Computed values

TmAuGe (P63mc) by r2SCAN meta-GGA (remark: metallic, and in good metals electrons carry most of the heat) → B/G ratio 2.08, longitudinal speed of sound 3.81 km/s, shear wave velocity 2.06 km/s, Debye sound velocity v_D 2.30 km/s, Debye temp. 252 K, amorphous limit of the lattice thermal conductivity 0.60 W m-1 K-1
tetragonal Ca2Pd4InGe3 (P-4m2, #115) by r2SCAN meta-GGA (remark: metallic, and in good metals electrons carry most of the heat) → B/G ratio 3.71, longitudinal speed of sound 4.26 km/s, shear wave velocity 1.90 km/s, Debye sound velocity v_D 2.14 km/s, Debye temp. 237 K, amorphous limit of the lattice thermal conductivity 0.62 W m-1 K-1
orthorhombic CoRu5Al6 (Immm, #71) by r2SCAN meta-GGA (remark: metallic, and in good metals electrons carry most of the heat) → B/G ratio 1.81, longitudinal speed of sound 6.75 km/s, shear wave velocity 3.81 km/s, Debye sound velocity v_D 4.23 km/s, Debye temp. 536 K, amorphous limit of the lattice thermal conductivity 1.4 W m-1 K-1
trigonal AgSbTeO6 (P-31c, #163) by r2SCAN meta-GGA → B/G ratio 2.94, longitudinal speed of sound 4.48 km/s, shear wave velocity 2.17 km/s, Debye sound velocity v_D 2.43 km/s, Debye temp. 302 K, amorphous limit of the lattice thermal conductivity 0.85 W m-1 K-1
cubic BaIr4In12 (Im-3m, #229) by r2SCAN meta-GGA (remark: metallic, and in good metals electrons carry most of the heat) → B/G ratio 2.60, longitudinal speed of sound 3.71 km/s, shear wave velocity 1.87 km/s, Debye sound velocity v_D 2.10 km/s, Debye temp. 197 K, amorphous limit of the lattice thermal conductivity 0.41 W m-1 K-1
monoclinic Ba2LaZrO6 (C2/m, #12) by r2SCAN meta-GGA (remark: metallic, and in good metals electrons carry most of the heat) → B/G ratio 2.52, longitudinal speed of sound 5.19 km/s, shear wave velocity 2.64 km/s, Debye sound velocity v_D 2.96 km/s, Debye temp. 344 K, amorphous limit of the lattice thermal conductivity 0.89 W m-1 K-1
triclinic Ni2Mn3Sb(PO4)6 (P1, #1) by r²SCAN+U → B/G ratio 3.69, longitudinal speed of sound 7.02 km/s, shear wave velocity 3.13 km/s, Debye sound velocity v_D 3.54 km/s, Debye temp. 459 K, amorphous limit of the lattice thermal conductivity 1.4 W m-1 K-1
tetragonal Sr2Mn3Bi2O2 (I4/mmm, #139) by r2SCAN meta-GGA → B/G ratio 1.53, longitudinal speed of sound 3.86 km/s, shear wave velocity 2.28 km/s, Debye sound velocity v_D 2.53 km/s, Debye temp. 274 K, amorphous limit of the lattice thermal conductivity 0.62 W m-1 K-1